DFT results

According to r2SCAN+rVV10, Al₂₁.₆Hf₁₈.₄O₄₁.₄N₁₈.₆ glass (remark: a learned potential made the glass; this method failed its lab check; its conductivities tend to be low) has a Allen-Feldman thermal conductivity (100 K) of 0.346 W/(m K), a Allen-Feldman thermal conductivity (150 K) of 0.512 W/(m K), a Allen-Feldman thermal conductivity (200 K) of 0.646 W/(m K), a Allen-Feldman thermal conductivity (250 K) of 0.749 W/(m K), a Allen-Feldman thermal conductivity (400 K) of 0.928 W/(m K) and a Allen-Feldman thermal conductivity (500 K) of 0.986 W/(m K). According to r2SCAN+rVV10, La₁₈.₂Ti₈.₅Zr₅.₉Sc₄.₅O₆₂.₉ glass (remark: a learned potential made the glass) has a harmonic heat capacity (500 K) of 0.486 J/(g K) and a harmonic heat capacity (600 K) of 0.499 J/(g K). According to r2SCAN meta-GGA, tantalum-titanium glass (76 at.% Ta and 24 at.% Ti) (remark: a learned potential made the glass; some cells are partly ordered; this method failed its lab check) has a total thermal conductivity (100 K) of 2.07 W/(m K), a total thermal conductivity (150 K) of 2.93 W/(m K), a total thermal conductivity (200 K) of 3.77 W/(m K), a total thermal conductivity (250 K) of 4.60 W/(m K), a total thermal conductivity (400 K) of 7.13 W/(m K) and a total thermal conductivity (500 K) of 8.85 W/(m K). At the r2SCAN meta-GGA level, Al₂₄Ta₉.₃Si₂.₅O₆₄.₂ glass (remark: a learned potential made the glass) shows a formation energy of -3.049 eV/atom.